Computed values

formula; symmetry; system; functional; result
Sr3CaTi4O12; C2; holes; HSE06 + spin-orbit coupling; "highest power factor over relaxation time (300 K) 31 ×10¹⁰ W/(m K² s); highest power factor over relaxation time (600 K) 54 ×10¹⁰ W/(m K² s); highest power factor over relaxation time (900 K) 66 ×10¹⁰ W/(m K² s)"
Gd2Si2O7; P2_1/c; T = 300 K; r2SCAN; "lattice thermal conductivity (a) 4.3 W/(m K); lattice thermal conductivity (b) 4.3 W/(m K); lattice thermal conductivity (c) 4.7 W/(m K)"
Rb3AlO3; C2/m; n-type conduction; HSE06 + spin-orbit coupling; "Seebeck coefficient at 900 K (doping 1e+18 per cm³) -517 μV/K; Seebeck coefficient at 900 K (doping 1e+19 per cm³) -321 μV/K; Seebeck coefficient at 900 K (doping 1e+20 per cm³) -142 μV/K"
SrSnO3; Imma; hole carriers; r2SCAN + spin-orbit coupling; "Seebeck coefficient at 600 K (doping 1e+18 per cm³) 780 μV/K; Seebeck coefficient at 600 K (doping 1e+19 per cm³) 582 μV/K; Seebeck coefficient at 600 K (doping 1e+20 per cm³) 384 μV/K; Seebeck coefficient at 600 K (doping 1e+21 per cm³) 190 μV/K"